- diffusion of the Si vacancy along the coincidence interface of tetragonal WSi2(110) with N-terminated TiN(111), matched at 4:9 surface cells, rotated by 0.2°, TiN strained by 1.2% and 0.4%: RPBE (remark: the same calculation in r2SCAN missed its lab check; an idealized interface) segregation energy relative to the same defect in bulk WSi2 (negative = favourable) -0.66 eV
- prereaction complex for gas-phase formation of Ta(NH2)2F3 and HF from Ta(NH2)F4 and NH3 by protonolysis, singlet: ωB97X-D3(BJ) entropy with respect to the infinitely separated reactants (298 K, 1 bar) -134.8 J/(mol K), Hirshfeld group charge Q of the atoms originating from the first reactant -0.28 e
- tetragonal CuAl2 [I4/mcm], freestanding 0.8-nm-thick (100)-oriented thin film, 8 atomic layers, both faces Al-terminated and cut 1.09 Å above the next Al layer, with 3.5 N atoms/nm² adsorbed in an ordered layer on the top face: DFT (r2SCAN) (remark: partly reconstructed from the ideal cut) vertical distance of nitrogen above the slab's uppermost atom -1.11 Å, closest contact distance from adsorbed nitrogen to any aluminum atom 1.85 Å
- Si, point defect Cd_{Si}, net spin 3 μB at charge +1 and 2 μB at charge 0: hybrid DFT (HSE06) (remark: the spin is unsure; such values missed their lab check) PL FWHM (0 K, electron capture, initial charge +1) 0.11 eV
- monoclinic HfO2, Ti_{Hf}-Si_{Hf} complex, charge -1, C1 symmetry, local vibrational mode: the highest of 3, mainly a stretch of O-Si: DFT (r2SCAN) normalized kinetic energy distribution (KED) weight in the mode for a neighboring O atom 1.64 Å away from the defect's Si 0.47, KE(defect Si)/KE(mode) 0.33, normalized kinetic energy distribution (KED) weight in the mode for a neighboring O atom 1.66 Å away from the defect's Si 0.10
- one additional O atom incorporated in an amorphous Ni60Nb40 matrix, mean over cells, most stable site half filled in equilibrium with ideal triplet O2 gas: RPBE on rescaled r²SCAN geometries (remark: not checked against measurements; a most stable site has a host atom moved to another place, and a lower one may have been missed; a learned potential made the glass) log10 of the gas pressure in bar at 25 °C -88.6, log10 of the gas pressure in bar at 100 °C -68.9, log10 of the gas pressure in bar at 400 °C -34.2
- (110)-oriented SrTiO3/CaTiO3 perovskite superlattice, 3 and 1 cation planes in turn, stress-free, space group Pnc2, pseudocubic axes a ≤ b: PBEsol on r²SCAN+rVV10 geometries (remark: not checked against measurements) mean Z*_aa(Ti) 7.06 e, mean titanium dynamical effective charge along the b axis 7.06 e, ⟨Z*_cc⟩ of Ti 6.51 e, mean Z*_aa(O) -3.19 e, mean oxygen dynamical effective charge along the b axis -3.19 e, ⟨Z*_cc⟩ of O -3.03 e
- clean MgO(100) surface, ordered monolayer of the carboxylic acid C7H6O2 (R-COOH → RCOO* + H*, R = phenyl, H* on a surface anion): r²SCAN+rVV10 on rev-vdW-DF2 geometries (remark: this kind of calculation missed its lab check) energetically most favorable coverage on a per-molecule basis (out of 3.25, 3.79 and 4.55) 3.79 molecules/nm²
- Ga dangling bond (backed by two As and one O) with Si in place of the Ga near the interface of Al2O3 on Ga-terminated GaAs(001), 0.5 Å into the GaAs from interface 2, the lower cation-terminated (001) face of GaAs against Al2O3: TASK (remark: one site in one model; one charge is only metastable; includes a wider rearrangement of the stack; the same calculation in HSE06 missed its lab check) thermodynamic charge-state transition energy (0/-1) from the valence band top of GaAs 2.27 eV
- OH-covered bixbyite-type Y2O3(111) with 3.1 nm⁻² bridge-bonded OH, after one-for-one Br-for-OH exchange of 2.1 OH nm⁻², 1.94 nm² cell: HSE06//r²SCAN+rVV10 valence band edge of the top half of the slab, referenced to the vacuum level -7.22 eV, LUMO level of the upper half of the slab relative to vacuum -1.80 eV
- reaction Zr(CH2)(CH3)Cp2* → Zr(CH3)Cp2* + CH2* on Si-terminated ZrSi2(021) (axes c < a < b): rev-vdW-DF2 r(Zr···C) of the scissile bond in the transition structure 3.23 Å, absolute value of the transition-state imaginary frequency, frozen slab 17 cm^-1, transition-state net Bader charge of the adsorbate -0.72 e, E_ZPE(TS) − E_ZPE(IS) 0.01 eV
- bare (0001)-oriented β-Si3N4 surface, O atom (in OH; bonded to H, and to Si of the surface; donating an H bond to N; one of 2 alike) of reacted H2O2 (split into 2 × OH (on Si)), coverage 0.67 per nm²: PBEsol ΔSCF on r²SCAN+rVV10 geometries (remark: not checked against measurements; the surface is metastable, as it has a lower form; other products may be lower) O 1s binding energy shift relative to the O atom bonded to H and O in gas-phase H2O2 -4.72 eV
- amorphous In-Zn mixed oxide with a molar In-to-Zn ratio of 1:2, O atom (bonded to 1 In and 3 Zn; 3.16 Å from the defect) at interstitial H (charge +1; as a hydroxyl; nearest metals Zn at 2.3 Å, In at 2.5 Å, In at 2.6 Å, In at 2.8 Å and In at 2.9 Å): LAK on r²SCAN geometries (remark: such values missed their lab check; a learned potential made the glass) ¹⁷O C_Q 2.54 MHz
- otherwise clean GaSb(110), reaction C2H5* + H* → C2H6(g) (recombinative desorption) at two top atoms that face each other across a trough (Ga-C2H5 and Sb-H), 1.58 nm² cell: ωB97M-V//r²SCAN+rVV10 (remark: r2SCAN+rVV10 missed its lab check on barriers) activation barrier 1.36 eV, E_b,rev referenced to the adsorbed products 2.34 eV
- cubic PtAl2 [Fm-3m], Ca impurity, rich limits set by the pure elements or spontaneous vacancies, ignoring other compounds: optB86b-vdW on r²SCAN geometries (remark: the same calculation in r2SCAN missed its lab check) Q (V_Al mechanism, equilibrium, Pt-rich, from the most stable site) 1.34 eV, equilibrium E_a for Al-vacancy-assisted diffusion from the ground-state site, Al-rich 2.67 eV
- β-PbF2(111) surface, reaction PbCl* + F* + HCl(g) → PbCl2* + HF(g) at a top Pb atom (originally bonded to 7 F), 1.35 nm² cell: ωB97M-V//r²SCAN+rVV10 (remark: not checked against measurements; may include a rearrangement of the surface) energy of reaction for ligand uptake -0.31 eV
- heavily doped Ge (Fd-3m) with Be substituting for 0.781% of the host atoms (3.4×10²⁰ cm⁻³), periodic array of neutral dopants, at the undoped r2SCAN lattice, no spin-orbit coupling, conduction band edge taken at L: DFT (r2SCAN) (remark: the same calculation in HSE06 missed its lab check) rigid-band blue shift of the absorption edge of the undoped host at the same hole density 0.637 eV, m_opt (pristine host, rigid-band model, equal hole density) 0.287 m₀, unscreened plasmon energy of the undoped host at matched hole density in the rigid-band approximation (RBA) 1.81 eV
- the reaction NHNH* → NHN* + H* on Rh(100): harmonic transition-state theory on rev-vdW-DF2 (remark: this method missed its lab check on barriers) decadic logarithm of the forward rate coefficient in s⁻¹ at 200 °C 3.0, decadic logarithm of the forward rate coefficient in s⁻¹ at 300 °C 4.9, decadic logarithm of the forward rate coefficient in s⁻¹ at 400 °C 6.2, log10 of the site-normalized backward rate constant in s⁻¹ at unit coverages, 300 °C 4.0, log10 of the probability of reaction per surface impingement from the gas at 300 °C 0.0
- second transition state for Si–N bond breaking in aqueous SiCN etching by H2O with the aid of NH3 (cluster model Si(CH3)3-NHSiH3), 3 further explicit waters, etchant at 1 mol/L, associative path; at this point: Si-N breaks and H transfer: B3LYP-D4/C-PCM Si(central)–N(leaving) bond length 2.023 Å, imaginary frequency (absolute value) 748 cm^-1
- InP, Si_{In}-O_{P} complex, charge +1, spin 1/2, about Cs symmetry, nucleus: Si with 1 O at 1.62 Å and 3 P at 2.30 to 2.37 Å, part of the defect, 4.22 Å from the atom with the most spin: r²SCAN on HSE06 geometries (remark: this charge is never the stable one; the isotropic part lacks core polarization) ²⁹Si a_iso -15.5 MHz, A_dip(²⁹Si) (A∥ = A_iso + 2A_dip) -2.18 MHz
- amorphous Ga-Zn oxide (Ga:Zn = 1:5), Zn atom (bonded to 4 O; 3.61 Å from the defect) at an O vacancy (charge +2; the missing O was bonded to 1 Ga and 2 Zn; nearest metals Zn at 2.2 Å, Zn at 2.3 Å, Ga at 2.7 Å, Ga at 3.1 Å and Zn at 3.3 Å): DFT (r2SCAN) (remark: such values missed their lab check; a learned potential made the glass; includes a lasting rearrangement of the glass) C_Q(⁶⁷Zn) 26.4 MHz, EFG asymmetry parameter η 0.50
- Ga2O3 in the amorphous state, O atom (bonded to 3 Ga; 3.81 Å from the defect) at interstitial H (charge -1; as H on metal; nearest metals Ga at 1.5 Å, Ga at 2.5 Å, Ga at 2.8 Å, Ga at 3.0 Å and Ga at 3.2 Å): DFT (r2SCAN) (remark: such values missed their lab check; a learned potential made the glass; usually not the lowest form at this charge; includes a lasting rearrangement of the glass) ¹⁷O C_Q 4.64 MHz, EFG asymmetry parameter η 0.51
- gaseous SiMe3I, name: iodotrimethylsilane: binary-encounter-Bethe (BEB) theory on G0W0 levels//ωB97X-D3(BJ) (remark: not checked against measurements) electron-impact TICS at 10 eV 0.224 Å², electron-impact TICS at 12 eV 1.36 Å², electron-impact TICS at 15 eV 3.73 Å², electron-impact TICS at 20 eV 8.36 Å², electron-impact TICS at 30 eV 14.3 Å², electron-impact TICS at 50 eV 18.3 Å²
- reaction Ti(N(CH3)2)2Cl2* → Ti(N(CH3)2)2Cl* + Cl* on Si-terminated C54-TiSi2(111) precovered with 8.8 Si per nm², 1.36 nm² cell: harmonic transition-state theory on r²SCAN+rVV10//rev-vdW-DF2 (remark: the same calculation in rev-vdW-DF2 missed its lab check on clean surfaces' barriers; DFT didn't follow the whole path; may be too fast, as any rise to the separated fragments isn't counted) decadic logarithm of the forward rate coefficient in s⁻¹ at 200 °C 6.4, decadic logarithm of the forward rate coefficient in s⁻¹ at 300 °C 7.7, decadic logarithm of the forward rate coefficient in s⁻¹ at 400 °C 8.7, log10 of the probability of reaction per surface impingement from the gas at 300 °C -3.4